DFT results

Task: estimate the DFT-r2SCAN result for ZrCo6Si6 in P6/mmm.
Answer: bulk modulus B 219 GPa

Task: estimate the r²SCAN+rVV10 result for monoclinic AgBi₂Se₄ in C2/m, No. 12.
Answer: bulk modulus B 39 GPa

Task: estimate the DFT-r2SCAN result for tetragonal ScRu₅Al₄ in P4/mmm, No. 123.
Answer: bulk modulus B 201 GPa

Task: estimate the r²SCAN+U result for rhombohedral FeCrF₆ in R3̄, No. 148.
Answer: bulk modulus B 36 GPa

Q: What does DFT-r2SCAN give for monoclinic Y₃RuSn₃ in C2/m, No. 12?
A: The bulk modulus B is 81 GPa.

Task: estimate the DFT-r2SCAN result for monoclinic CoV₂S₄ in C2/m, No. 12.
Answer: bulk modulus B 80 GPa

Task: estimate the DFT-r2SCAN result for monoclinic Ca₂TeO₅ in C2/c, No. 15.
Answer: bulk modulus B 120 GPa

Task: estimate the DFT-r2SCAN result for orthorhombic Ta₃W₂Mo₃ in Pmmm, No. 47.
Answer: bulk modulus B 260 GPa